compound	space group	functional	result
trigonal LaV2Cu2	P-3m1	r²SCAN	ΔHf -0.01 eV/atom
monoclinic Zn3In4Te9	C2	HSE	computed lowest direct bandgap 1.64 eV